Simulation summary

N12 gives orthorhombic AgEu [Pnma] a total magnetic moment per atom of 3.56 μB per atom.

BLYP gives hexagonal BiNiZr2P [P6_3/mmc] (remark: doubtful: it includes the strain energy of another functional's geometry) a formation energy from the elements of -0.63 eV per atom.

HSE predicts that tetragonal Gd3S2F4 [I4/mmm] (-1.5% uniaxial strain parallel to [001]) has a calculated band gap of 0.00 eV.

GGA-PBEsol gives monoclinic CoFe2Cu3 [Pm] (under an applied pressure of 2 GPa) a calculated band gap of 0.00 eV.

GGA-PBEsol gives tetragonal GaPt2Sc [P4/mmm] an electronic density of states near the Fermi level (within about 0.2 eV) of 0.358 states/eV per atom, a Voigt–Reuss–Hill shear modulus of 50.97 GPa, an E_Hill of 139.1 GPa, an elastic modulus C11 of 211.2 GPa, an elastic modulus C12 of 168.0 GPa and an elastic modulus C13 of 112.0 GPa.

mBEEF predicts that tetragonal Ge3SnSe2Te2 [P4mm] (-1.6% uniaxial strain parallel to [110]) has a volume per atom of 26.1 Å3/atom.

HSE predicts that monoclinic SbNO [Cc] has a calculated band gap of 2.69 eV.

r²SCAN predicts that tetragonal MgCaRb2Sb2 [P-4m2] (uniaxial strain ∥ [001]: +1%, transverse dimensions constant) (remark: doubtful) has a reciprocal of the direction-averaged inverse hole effective mass of 0.884 m_0.

rev-vdW-DF2 gives orthorhombic MoNbTi2S8 [Pmm2] (+2% uniaxial strain parallel to [100]) a volume per atom of 18.9 Å3/atom.

r²SCANh gives In6Al3GaP10 [Pm] a calculated minimum direct band gap of 1.995 eV.

GGA-PBEsol predicts that tetragonal Li8Cu [I4/mmm] has a volume per atom of 17.4 Å3/atom.

GGA-PBEsol predicts that rhombohedral AlMo3Nb3Ta [R3] (biaxial ε∥ = +1.5%, (11-20) plane) has an electronic density of states near the Fermi level (within about 0.2 eV) of 0.616 states/eV per atom, an energy difference ΔE with respect to the unstrained lattice of 7.243 meV per atom and a mean in-plane stress σ∥ (positive = tensile) of 4.891 GPa.